compound; system; functional; remark; result
OH-terminated α-cristobalite SiO2(101) (4.9 single silanols/nm²); etch step (*O)3Si(OH) + HF(g) + HF(g) → (*O)2SiF(OH) + *OH + HF(g) (HF breaking the Si-O back bond, with a second HF as the proton's relay), 1.63 nm² cell; r²SCAN+rVV10; -; "silicon-fluorine distance in the transition-state geometry, for the bond that forms 1.99 Å; fluorine-hydrogen distance in the transition-state geometry, for the bond that forms 1.16 Å; oxygen-hydrogen distance in the transition-state geometry, for the bond that forms 1.07 Å; r‡(F-H), shorter of two cleaved bonds 1.12 Å; F–H distance at the saddle point, longer of two bonds broken by the reaction 1.35 Å; silicon-oxygen distance in the transition-state geometry, for the bond that breaks 1.78 Å"
non-crystalline InGaZnO4 formed by cooling at 270 kelvin per picosecond; O atom (bonded to 2 In, 1 Ga and 1 Zn at 1.86 to 2.35 Å), defect-free, quenched sample 3; r2SCAN; "such values missed their lab check; a learned potential made the glass"; "¹⁷O quadrupolar coupling constant C_Q -1.89 MHz; electric-field-gradient (EFG) asymmetry η 0.47"